Computed values

Task: estimate the ωB97M-V/SMD//B3LYP-D4 result for the aqueous cleavage of the Si-N bond of Si(OH)3-NHSiH3 (a cluster model of silicon nitride) by OH⁻ (2 further explicit waters, etchant at 1 mol/L, associative path) (remark: this method missed its lab check).
Answer: electronic energy of the product complex relative to the separated reactants -107.1 kJ/mol

Q: What does ωB97M-V/SMD//B3LYP-D4 give for HO2⁻ oxidation of the Si-Si bond in SiH3-SiH3, a cluster model of silicon, in water (stepwise oxidation, etchant concentration 1 mol/L, no extra explicit H2O) (remark: this method missed its lab check; with so few waters the separated reactants lie too high, so the etchant seems too reactive)?
A: The electronic energy of the product complex relative to the separated reactants is -563.8 kJ/mol.